First-principles data

1. wurtzite zinc oxide, Ag–S defect pair (AgZn–SO), charge 0, spin 1/2, about C3v symmetry, nucleus: Zn with 3 O at 1.95 to 1.96 Å and 1 S at 2.27 Å, 3.78 Å from the atom with the most spin, mean of 3 alike: PBEsol on HSE06 geometries (remark: the isotropic part lacks core polarization) ⁶⁷Zn Fermi contact parameter a -2.05 MHz, axial hyperfine parameter b(⁶⁷Zn) (where A∥ = a + 2b) -0.94 MHz